DFT results

formula & case & functional & remark & result \\
\hline
bare bixbyite In2O3(111) & recoil ejection of In from the surface, kick 25° from the outward normal at a random open azimuth to the In atom with 5 In-O bonds to the surface, 0.87 Å below the highest atom, 1.78 nm² cell at 0 K, single trajectory after a 17.47 eV recoil & r2SCAN molecular dynamics & - & attractive force drawing In back to the surface after 11.42 fs 2.70 eV/Å; attractive force drawing In back to the surface after 22.16 fs 3.20 eV/Å; attractive force drawing In back to the surface after 33.76 fs 2.37 eV/Å; attractive force drawing In back to the surface after 46.1 fs 2.79 eV/Å; attractive force drawing In back to the surface after 59.28 fs 3.41 eV/Å; attractive force drawing In back to the surface after 73.63 fs 1.57 eV/Å \\
a-In–Ga–Zn–O with cation ratio In:Ga:Zn = 4:1:1 & O atom (bonded to 2 In and 1 Ga; 3.68 Å from the defect) at an O vacancy holding one H (charge -1; as H on metal; the missing O was bonded to 2 In, 1 Ga and 1 Zn; nearest metals Zn at 2.0 Å, In at 2.2 Å, In at 2.3 Å, Ga at 2.5 Å and Ga at 3.3 Å) & LAK on r2SCAN geometries & such values missed their lab check; a learned potential made the glass; it may ionize in a larger cell; metals trap two of the electrons, and in HSE06 such forms are almost never as stable as charge +1 & oxygen-17 quadrupolar coupling C_Q 4.24 MHz \\